Simulation summary

* a-InGaO (In:Ga = 1:5), O atom (bonded to 2 In and 1 Ga; 3.63 Å from the defect) at an O vacancy (charge 0; the missing O was bonded to 1 In and 2 Ga; nearest metals Ga at 1.3 Å, Ga at 1.8 Å, In at 2.4 Å, Ga at 3.3 Å and Ga at 3.6 Å): LAK on r²SCAN geometries (remark: such values missed their lab check; a learned potential made the glass) C_Q(¹⁷O) 6.02 MHz